DFT results

monoclinic ZrNb2WO4(AsO4)4 in Pm was studied in HSE06 with spin-orbit coupling where it matters, averaged at 300 K, over all directions, where its mean hole mass in HSE06 equals 2.50 mₑ.

rhombohedral Li2Ti2O3 in R-3m was studied in HSE06 with spin-orbit coupling where it matters, averaged at 300 K, over all directions, where its mean hole mass in HSE06 equals 0.46 mₑ.

monoclinic Ba4Sr4PbFe4Hf2O16Br6 in P2/m was studied in HSE06 with spin-orbit coupling where it matters, averaged at 300 K, over all directions (remark: without spin-orbit coupling), where its mean hole mass in HSE06 equals 1.48 mₑ.

Within HSE06 with spin-orbit coupling where it matters, averaged at 300 K, over all directions, VSbO4 in I41/a is found to have a mean hole mass in HSE06 of 0.93 mₑ.

orthorhombic AlSiP in Pmn21 was studied in HSE06 with spin-orbit coupling where it matters, averaged at 300 K, over all directions, where its mean hole mass in HSE06 equals 0.36 mₑ.

Ge3SiS8 in P-4 was studied in HSE06 with spin-orbit coupling where it matters, averaged at 300 K, over all directions, where its mean hole mass in HSE06 equals 1.32 mₑ.

monoclinic HgZn4Te5 in P21 (carriers: both) was studied in HSE06 with spin-orbit coupling where it matters, averaged at 300 K, over all directions, where its mean hole mass in HSE06 equals 0.44 mₑ.

Within HSE06 with spin-orbit coupling where it matters, averaged at 300 K, over all directions, orthorhombic Sr3PbO4 in Fmm2 is found to have a mean hole mass in HSE06 of 0.46 mₑ.

Within HSE06 with spin-orbit coupling where it matters, averaged at 300 K, over all directions, monoclinic K2AuAsS4 in P21/m is found to have a mean hole mass in HSE06 of 1.08 mₑ.

Within HSE06 with spin-orbit coupling where it matters, averaged at 300 K, cubic caesium potassium antimonide (CsK2Sb) in Fm-3m is found to have a mean hole mass in HSE06 of 1.04 mₑ.

Within HSE06 with spin-orbit coupling where it matters, averaged at 300 K, over all directions, tetragonal MgCdZn2Te4 in I-42m (carriers: both) is found to have a mean hole mass in HSE06 of 0.59 mₑ.

Tl2SrF4 in I4/mmm was studied in HSE06 with spin-orbit coupling where it matters, averaged at 300 K, over all directions, where its mean hole mass in HSE06 equals 1.71 mₑ.

germanane (germanium monohydride) in P-3m1 was studied in HSE06 with spin-orbit coupling where it matters, averaged at 300 K, where its mean hole mass in HSE06 equals 0.25 mₑ.

Within HSE06 with spin-orbit coupling where it matters, averaged at 300 K, over all directions, monoclinic HfNbWO6(AsO4) in P2 (carriers: holes) is found to have a mean hole mass in HSE06 of 0.64 mₑ.